Simulation summary

With r2SCAN meta-GGA, we obtain for BeCuSi3 (P3m1) a formation enthalpy of -0.01 eV atom⁻¹.
Calculations on Cr19NdO48 (R3) (temperature: 150) with r2SCAN+U (remark: without scattering by spins) yield a lattice thermal conductivity along the most conductive direction at 150 K (BTE, r2SCAN+U) of 1.33 W/m-K, a κ_l,avg (150 K, isotopically pure, BTE, r²SCAN+U) of 1.23 W/m-K, a r2SCAN+U phonon thermal conductivity in the a direction at 150 K from Boltzmann transport theory of 1.33 W/m-K, a lattice thermal conductivity along the b axis at 150 K (BTE, r2SCAN+U) of 1.33 W/m-K and a lattice thermal conductivity along the c axis at 150 K (BTE, r2SCAN+U) of 1.03 W/m-K.
With r2SCAN meta-GGA, we obtain for NbSe4 (P4/mcc) a reflectance contrast between polarisations at 633 nm of 19 points, an imaginary part of the interband dielectric function averaged over 800–2500 nm of 4.8, a mean absorption cross section per unit volume of a small sphere in water at wavelengths from 700 to 1350 nm of 6.4 μm² per μm³ and a mean absorption cross section per unit volume of a small sphere in water at wavelengths from 400 to 700 nm of 7.7 μm² per μm³.
Calculations on the (01-12) surface of Sr3TiV2O9 (P-3m1) with r2SCAN meta-GGA yield a specific surface energy of 1.11 J/m2.
Calculations on Sn2InAuZn2Te8 (P-4) (temperature: 600, bands: hse06, carriers: electrons, doping: 19) with AMSET without the carriers' screening of phonons (r2SCAN's bands fitted to HSE06's, with spin-orbit coupling) yield an AMSET electron drift mobility at T = 600 K of 73 cm²/(V s), an electron mobility μ_e at 600 K along the second-highest-mobility axis (AMSET) of 90 cm²/(V s), a relative contribution of polar optical phonons to electron scattering in the pure crystal at 600 K of 95 %, a Fröhlich scattering rate for electrons in the pristine material at 600 K of 49.9 per ps, a μ_n from AMSET at 600 K and 10¹⁹ electrons/cm³ of 60 cm²/(V s) and an electrical conductivity at an electron concentration of 10¹⁹ cm⁻³ and 600 K (AMSET) of 95 S/cm.
With r2SCAN+rVV10, we obtain for a (011)-oriented SnAg3Ge3SiP6 surface (Fmm2) (remark: may be polar) a specific surface energy of 1.04 J/m2.
With DFT (PBEsol), we obtain for Be5V2B4 (Fmmm) a cell volume per atom of 8.1 Å³ per atom.
With r2SCAN's bands fitted to HSE06's (with spin-orbit coupling), we obtain for Sn5Au3P6 (I-43m) (temperature: 600, bands: hse06, carriers: holes, doping: 19) a band-gap energy of the bands employed, from HSE06 with spin-orbit coupling (SOC) of 0.83 eV.
With HSE06 hybrid DFT, we obtain for Ta3YS6 (P6322) a calculated lowest direct bandgap of 1.48 eV.
With r2SCAN meta-GGA, we obtain for Ti2Ge2N5 (P-3m1) a rigidity modulus of 80 GPa and a Young's modulus E of 192 GPa.
Calculations on AgCu3O2 (I4132) (temperature: 600, bands: hse06, carriers: electrons, doping: 19) with strained cells' levels (r2SCAN, without spin-orbit coupling) yield an electron deformation potential of 5.9 eV.
With Boltzmann equation in r2SCAN+rVV10, we obtain for GeAsTe (Pnna) (temperature: 300) a r2SCAN BTE lattice thermal conductivity at room temperature, averaged over x, y and z of 2.37 W/m-K, a κ_lat along the lowest-conductivity axis (T = 300 K, BTE, r²SCAN) of 0.54 W/m-K, a κ_ph anisotropy ratio (max/min, 300 K, r2SCAN-BTE) of 6.15, an average frequency-normalised phonon linewidth at room temperature (Boltzmann transport, r2SCAN) of 0.84 % and an off-diagonal share of the lattice thermal conductivity at room temperature from r2SCAN Boltzmann transport of 3.51 %.
With r2SCAN meta-GGA, we obtain for a (211)-oriented MgGe surface (P4/mmm) a work function Φ of 3.73 eV.
With r2SCAN meta-GGA, we obtain for SnDy14CaS24 (R3) a formation enthalpy of -2.24 eV atom⁻¹.
With r2SCAN meta-GGA, we obtain for MoGeSi (P4/nmm) a crystallographic density D_x of 7.26 g cm⁻³, an E_compound − E_competing phases of -6 meV per atom, a cohesive energy of 5.04 eV atom⁻¹ and a DOS at the Fermi level of 0.12 per eV per atom.
Calculations on Sn3Zr5O (P63/mcm) with r2SCAN meta-GGA yield a net spin moment of 0.00 μB per atom.